First-principles data

| Compound | Symmetry | Case | Functional | Remark | Change in total supercell magnetisation on introducing a vacancy [μB] |
|---|---|---|---|---|---|
| orthorhombic InLa3O6 | Cmc21, No. 36 | neutral point defect V_O | r2SCAN meta-GGA | - | 0.00 |
| tetragonal cadmium silicon phosphide (CdSiP2) | I-42d, No. 122 | neutral point defect V_Cd | r2SCAN meta-GGA | unsure | 0.00 |
| Sr2CaCd2As2Se2 | R-3m | neutral Se vacancy | r²SCAN+rVV10 | - | 0.00 |
| trigonal AgAsBr5Ca2La | P-3m1, No. 164 | neutral point defect V_Br | r²SCAN+rVV10 | - | 1 |